Simulation summary

compound  theory  remark  result  measured
cubic Fe(110)/β-TeO$_{3}$(12-32) Schottky contact  r²SCAN+rVV10 with HSE06 band edges  this method failed a lab check: a barrier's change between two metals on one substrate  n-type Schottky barrier height 0.232 eV; p-type Schottky barrier height 2.91 eV  -
cubic TaC(100)/cubic Sc$_{4}$C$_{3}$(100) Schottky contact  r²SCAN+rVV10 with HSE06 band edges  this method failed a lab check: a barrier's change between two metals on one substrate  n-type Schottky barrier height 0.865 eV; p-type Schottky barrier height 0.104 eV  -
hexagonal Mg(0001)/cubic ZnSe(110) Schottky contact  r²SCAN+rVV10 with HSE06 band edges  this method failed a lab check: a barrier's change between two metals on one substrate  n-type Schottky barrier height 0.489 eV; p-type Schottky barrier height 1.85 eV  Mg on ZnSe: Schottky barrier for electrons = 0.7 eV (298 K, vacuum-cleaved surface, photoresponse)
tetragonal CoPt(001)/orthorhombic SiSe$_{2}$(010) Schottky contact  r²SCAN+rVV10 with HSE06 band edges  this method failed a lab check: a barrier's change between two metals on one substrate  n-type Schottky barrier height 1.64 eV; p-type Schottky barrier height 1.01 eV  -
cubic ScPt(110)/orthorhombic AlInN$_{2}$(100) [wurtzite (11-20)] Schottky contact  r²SCAN+rVV10 with HSE06 band edges  this method failed a lab check: a barrier's change between two metals on one substrate  n-type Schottky barrier height 0.781 eV; p-type Schottky barrier height 1.73 eV  -
bcc Ta(110)/orthorhombic LiB$_{3}$O$_{5}$(100) Schottky contact  r²SCAN+rVV10 with HSE06 band edges  this method failed a lab check: a barrier's change between two metals on one substrate  n-type Schottky barrier height 3.25 eV; p-type Schottky barrier height 5.17 eV  -
In(101) on an YPO$_{4}$(100) substrate  r²SCAN+rVV10 with HSE06 band edges  -  n-type Schottky barrier height 3.04 eV  -
P63/mmc Ho(10-11) on F-43m BAs(110)  r²SCAN+rVV10 with HSE06 band edges  this method failed a lab check: a barrier's change between two metals on one substrate; 4f levels left out  n-type Schottky barrier height 1.31 eV; p-type Schottky barrier height 0.439 eV  -
tetragonal ZrS(001)/rhombohedral NaLuS$_{2}$(10-14) Schottky contact  r²SCAN+rVV10 with HSE06 band edges  this method failed a lab check: a barrier's change between two metals on one substrate  n-type Schottky barrier height 0.844 eV; p-type Schottky barrier height 2.40 eV  -
hexagonal Re(0001)/trigonal Sm$_{2}$O$_{2}$Se(01-11) Schottky contact  r²SCAN+rVV10 with HSE06 band edges  this method failed a lab check: a barrier's change between two metals on one substrate; 4f levels left out  n-type Schottky barrier height 1.10 eV; p-type Schottky barrier height 1.87 eV  -
trigonal Ta$_{2}$C(01-11)/zinc-blende BeTe(110) Schottky contact  r²SCAN+rVV10 with HSE06 band edges  this method failed a lab check: a barrier's change between two metals on one substrate  n-type Schottky barrier height 1.15 eV; p-type Schottky barrier height 1.23 eV  -
rhombohedral Sb(01-15)/grossite CaAl$_{4}$O$_{7}$(11-1) Schottky contact  r²SCAN+rVV10 with HSE06 band edges  this method failed a lab check: a barrier's change between two metals on one substrate  n-type Schottky barrier height 2.96 eV; p-type Schottky barrier height 2.92 eV  -
hexagonal HfB$_{2}$(0001)/cubic InP(111)B Schottky contact  r²SCAN+rVV10 with HSE06 band edges  this method failed a lab check: a barrier's change between two metals on one substrate  n-type Schottky barrier height 0.265 eV; p-type Schottky barrier height 1.12 eV  -
orthorhombic SrSn(001)/hexagonal MoS$_{2}$(0001) Schottky contact, lattice match 2  r²SCAN+rVV10 with HSE06 band edges  this method failed a lab check: a barrier's change between two metals on one substrate  n-type Schottky barrier height 0.369 eV; p-type Schottky barrier height 1.08 eV  -
fcc Ag(111)/orthorhombic Sr$_{2}$Sn(100) Schottky contact  r²SCAN+rVV10 with HSE06 band edges  this method failed a lab check: a barrier's change between two metals on one substrate  n-type Schottky barrier height 0.207 eV; p-type Schottky barrier height 0.321 eV  -
I4/mmm ZrAl3(001) on Cmcm InVO4(011)  r²SCAN+rVV10 with HSE06 band edges  this method failed a lab check: a barrier's change between two metals on one substrate  n-type Schottky barrier height 0.880 eV; p-type Schottky barrier height 3.77 eV  -